- Hf₂ZrTiN₄ [Pmmm]: DFT (LDA) density of states within about 0.2 eV of the Fermi energy 0.363 states/eV per atom